Computed values

MS-B86bl gives rhombohedral LiFePb$_{2}$O$_{6}$ (space group R3) (remark: doubtful: the cell isn't fully relaxed) a magnetization M of 0.12 μ_B/atom. r²SCAN predicts that tetragonal PbGe$_{3}$Te$_{12}$ (space group I4/mmm) has a ρ of 6.598 g/cc, a mean nearest-neighbor separation of 3.097 Å, an a-axis length of 8.864 Å, a cell length c of 12.53 Å, an average bond length from Pb to its 6 closest atoms of 3.231 Å and an average bond length from Ge to its 6 closest atoms of 3.102 Å. LDA predicts that the W$_\text{Ta}$ defect in rhombohedral HfTaC$_{2}$ (space group R-3m) (1 in 7) (remark: doubtful: it includes the strain energy of another functional's geometry) has an energy of substitution of 1.48 eV. rev-vdW-DF2 predicts that a 2D sheet of orthorhombic OsOCl$_{2}$ (space group Immm) (3 layers) has a density of states within about 0.2 eV of the Fermi energy of 0.223 states/eV per atom. r²SCAN predicts that the (11-20) facet of rhombohedral Ti$_{2}$CAs (space group R-3m) (4.8 Å film) has a work function Φ of 4.44 eV. r²SCAN gives the (100) surface of Au2In (space group Cmc21) (4.4 Å film) (remark: doubtful: the cells may differ in a second way, such as a distortion that only some of them made, so their differences needn't come from the stated change) a density of states within about 0.2 eV of the Fermi energy of 0.311 states/eV per atom. GGA-PBEsol predicts that the neutral V$_\text{Mg}$ defect in rhombohedral BaMgS$_{2}$O$_{8}$ (space group R-3) (48-atom cell) has a total spin magnetic moment of the cell of 2 μ_B and a highest spin magnetic moment among all atomic sites of 0.097 μ_B. HSE predicts that trigonal Ti$_{6}$N$_{2}$O (space group P-31m) (remark: doubtful: it includes the strain energy of another functional's geometry) has an E$_{form}$ of -1.58 eV/atom. r²SCAN gives the Ga$_\text{Zn}$ defect in tetragonal ZnNi$_{2}$Se$_{4}$ (space group I4$_{1}$/amd) (1 in 4) a density of states within about 0.4 eV of the Fermi energy of 0.614 states/eV per atom. r²SCAN gives cinnabar-phase cadmium telluride an a-axis length of 4.561 Å and a cell length c of 10.48 Å. DD-r2SCANH gives tetragonal Sc$_{2}$MoO$_{6}$ (space group I-42m) a calculated E$_{gap}$ of 5.34 eV. GGA-PBEsol predicts that the (110) facet of Heusler MnPd$_{2}$Sn (8.9 Å film) has a magnetization M of 1.09 μ_B/atom. GGA-PBEsol predicts that a (110)-cut slab of PdAl$_{2}$ (about 15 Å thick) has a work function Φ of 4.52 eV. r2SCAN+SOC predicts that a neutral Pt-on-Au antisite (next to 8 Au and 4 Pt) in PtAu3 (space group Pmmm) (32-atom cell) has a density of states within about 0.4 eV of the Fermi energy of 0.449 states/eV per atom. HSE gives rhombohedral Ti$_{2}$Pt$_{3}$Zn$_{2}$ (space group R-3m) a density of states within about 0.4 eV of the Fermi energy of 0.388 states/eV per atom. vdW-DF-C09 predicts that Al substituting for Sn (site 2 of 3) in HfSn3S5Se3 (space group Pm) (1 in 9) has a calculated gap between the highest occupied and lowest unoccupied levels of 0.000 eV.